Simulation summary

trigonal Cu3RbTe2(0001) in P-3m1, #164 | r2SCAN | ionization potential (IP) 2.97 eV
rhombohedral Mo2Ba3O9(01-12) in R-3c, #167 | r2SCAN | ionization potential (IP) 6.15 eV
TlSe-type InTlS2(110) | r²SCAN+rVV10 | ionization potential (IP) 4.81 eV
trigonal Tl2O(0001) in P-3m1, #164 | r²SCAN+rVV10 | ionization potential (IP) 4.99 eV
monoclinic CuLaS2(11-1) in P21/c, #14 | r2SCAN | ionization potential (IP) 4.88 eV
trigonal Fe14Ca4O25(01-12) in P321, #150 | r²SCAN+U | ionization potential (IP) 4.58 eV
chalcopyrite CdSiAs2 in I-42d, (110) surface | r2SCAN | ionization potential (IP) 5.43 eV
Cs2MgTe2 in Ibam, (010) surface | r2SCAN | ionization potential (IP) 3.59 eV
orthorhombic ThCuRbSeS2(010) in Cmcm, #63 | r2SCAN | ionization potential (IP) 2.81 eV
tetragonal K2Rb2OCl2(001) in I4/mmm, #139 | r²SCAN+rVV10 | ionization potential (IP) 2.08 eV
trigonal Rh5In4AgLi2F30(0001) in P-3, #147 | r2SCAN | ionization potential (IP) 5.59 eV
chalcopyrite-ordered In0.5Ga0.5As(110) | r2SCAN | ionization potential (IP) 5.14 eV
orthorhombic AuNa3O2(112) in Ibam, #72 | r2SCAN | ionization potential (IP) 3.33 eV
ZnGeO3 ilmenite(0001) | r2SCAN | ionization potential (IP) 6.73 eV
Sc4Nb4F27 in P-1, (001) surface | r2SCAN | ionization potential (IP) 4.52 eV
orthorhombic AlCdCsTe3(110) in C2221, #20 | r²SCAN+rVV10 | ionization potential (IP) 5.20 eV
cubic PtCs2I6(111) in Fm-3m, #225 | r2SCAN | ionization potential (IP) 5.67 eV
monoclinic AlMg2CaSrLiN4(101) in P21/m, #11 | r2SCAN | ionization potential (IP) 2.73 eV
monoclinic Y2C3Te(11-2) in C2/m, #12 | r²SCAN+rVV10 | ionization potential (IP) 4.14 eV
CsAc3Sb2S2 in R-3m, (0001) surface | r²SCAN+rVV10 | ionization potential (IP) 0.95 eV
orthorhombic ZrInCuS3(010) in Cmcm, #63 | r²SCAN+rVV10 | ionization potential (IP) 4.75 eV
SrCrO4 in I41/a, (213) surface, no spin | r2SCAN | ionization potential (IP) 7.47 eV
monoclinic V12PtMg5O36(100) in C2/m, #12 | r2SCAN | ionization potential (IP) 5.31 eV
orthorhombic CaZrO3 in Pnma, (100) surface | r2SCAN | ionization potential (IP) 6.13 eV
cubic MgAg2Cl4(211) in Fd-3m, #227 | r²SCAN+rVV10 | ionization potential (IP) 6.61 eV
monoclinic In7GdTeSe19(20-1) in P21, #4 | r²SCAN+rVV10 | ionization potential (IP) 5.47 eV
cubic NiN2O6(111) in Pa-3, #205 | r²SCAN+U+rVV10 | ionization potential (IP) 7.98 eV
trigonal Bi2Gd4O9(0001) in P-3m1, #164 | r2SCAN | ionization potential (IP) 7.12 eV
tetragonal V2O5(001) in P4/nmm, #129 | r2SCAN | ionization potential (IP) 8.26 eV
monoclinic Be2B2PN5(20-1) in C2, #5 | r2SCAN | ionization potential (IP) 5.69 eV
Be2GaSi2N5 in P21, (101) surface | r2SCAN | ionization potential (IP) 6.39 eV
cubic Ca2As7I(110) in P213, #198 | r2SCAN | ionization potential (IP) 4.91 eV